[DFT-r2SCAN] MgAgGa in Pnma, (100) surface: specific surface energy = 0.76 J/m^2
[DFT-r2SCAN] ordered Sr0.5Ca0.5MnBiH (102) surface in Pmma, no. 51: specific surface energy = 0.62 J/m^2
[DFT-r2SCAN] ordered BeIn0.5Ga1.5SnAs4 (102) surface in P-4, no. 81: specific surface energy = 0.76 J/m^2
[DFT-r2SCAN] Y8CP6 (100) surface in Fm-3m, no. 225: specific surface energy = 0.82 J/m^2
[DFT-r2SCAN] Sr2Bi2ZnTi3O12 (22-1) surface in Cm, no. 8: specific surface energy = 0.95 J/m^2
[DFT-r2SCAN] Cu13Al2SnS16 in Pmm2, (112) surface: specific surface energy = 0.50 J/m^2
[r2SCAN+rVV10] ordered Hg0.25Zn0.75Te (110) surface in Pmn21, no. 31: specific surface energy = 0.34 J/m^2
[r2SCAN+rVV10] In2AlSb3 (116) surface in I-4m2, no. 119: specific surface energy = 0.61 J/m^2
[r2SCAN+rVV10] Fe2Se3S in Pm, (110) surface, no spin: specific surface energy = 1.06 J/m^2
[DFT-r2SCAN] Bi2O2(SO4) in C2/c, no. 15, (110) surface plane: specific surface energy = 0.45 J/m^2
[DFT-r2SCAN] Ba2LaGaSe5 (001) surface in Ima2, no. 46: specific surface energy = 0.53 J/m^2
[r2SCAN+rVV10] Ba3La2Te10 (116) surface in I4/mmm, no. 139: specific surface energy = 0.48 J/m^2
[DFT-r2SCAN] MgWMoN4 (01-15) surface in R3m, no. 160 (remark: may be polar): specific surface energy = 2.89 J/m^2
[DFT-r2SCAN] ordered ZnSn0.5Si0.5Sb2 (102) surface in I-4, no. 82: specific surface energy = 0.59 J/m^2
[DFT-r2SCAN] ScMnNi2 (211) surface in P4/mmm, no. 123: specific surface energy = 1.70 J/m^2
[r2SCAN+U] KNi2CoO6 (001) surface in C2/c, no. 15, non-spin-polarized (remark: may be polar): specific surface energy = 1.06 J/m^2
[DFT-r2SCAN] Li2MgGa in P4/nmm, (111) surface: specific surface energy = 0.89 J/m^2
[DFT-r2SCAN] kyanite (Al2SiO5), (010) surface plane: specific surface energy = 1.27 J/m^2
[DFT-r2SCAN] Ca6CBi2 in Fm-3m, (100) surface (remark: may be polar): specific surface energy = 0.76 J/m^2
[DFT-r2SCAN] Zr2Nb3MoB12 (10-16) surface in P6/mmm, no. 191: specific surface energy = 2.00 J/m^2
[DFT-r2SCAN] half-Heusler ZrNiGe in F-43m, (331) surface, no spin (remark: may be polar): specific surface energy = 2.30 J/m^2
[DFT-r2SCAN] CaY4ReIr2AlH24 (0001) surface in R3m, no. 160 (remark: may be polar): specific surface energy = 0.84 J/m^2
[DFT-r2SCAN] Rb2Si4O9 (11-20) surface in P63/m, no. 176 (remark: may be polar): specific surface energy = 1.46 J/m^2
[DFT-r2SCAN] RbBaSb (100) surface in Pnma, no. 62: specific surface energy = 0.31 J/m^2